Computed values

BaInF6 (P2/c) | r²SCAN | average Ba Bader charge: 1.77 e | average In Bader charge: 2.18 e | average F Bader charge: -0.66 e
Y7Rh20B14 (Fmmm) | r²SCAN | N_4d(E<sub>F</sub>) of Y in states/(eV·Y atom): 0.37 | N_4d(E<sub>F</sub>) of Rh in states/(eV·Rh atom): 0.38 | N_2p(E<sub>F</sub>) of B in states/(eV·B atom): 0.20
monoclinic PbIn<sub>2</sub>NpBr<sub>8</sub> (lead indium neptunium bromide) (P2/m, No. 10) | r²SCAN+U | mean atoms-in-molecules (AIM) basin volume for Pb: 26.6 Å^3 | mean atoms-in-molecules (AIM) basin volume for In: 32.3 Å^3 | mean atoms-in-molecules (AIM) basin volume for Np: 19.9 Å^3 | mean atoms-in-molecules (AIM) basin volume for Br: 42.2 Å^3
NiCoCrO4 (P4122) | r²SCAN+U | NN Co–O separation: 1.85 Å | NN Cr–O separation: 1.97 Å | NN Ni–O separation: 2.04 Å
YCo3Si2 (Imma) | r²SCAN | mean atoms-in-molecules (AIM) basin volume for Y: 14.1 Å^3 | mean atoms-in-molecules (AIM) basin volume for Co: 13.7 Å^3 | mean atoms-in-molecules (AIM) basin volume for Si: 12.2 Å^3
Pd4PtZn5 (P4/mmm) | r²SCAN | NN Pd–Zn separation: 2.63 Å | NN Pt–Zn separation: 2.66 Å
triclinic C<sub>15</sub>H<sub>12</sub>AuNO<sub>2</sub> (P-1, No. 2) | r²SCAN+rVV10 shifted to the HSE06 gap | RI (λ = 589 nm, close to the ac-plane normal): 1.69 | n(589 nm) at 32° from the a axis: 1.93 | refractive index at 34° from [001] at a wavelength of 589 nm: 2.28
monoclinic Sr<sub>5</sub>Ge<sub>5</sub>Si<sub>2</sub> (C2/m, No. 12) | r²SCAN | density of states at the Fermi level: 0.31 per eV per atom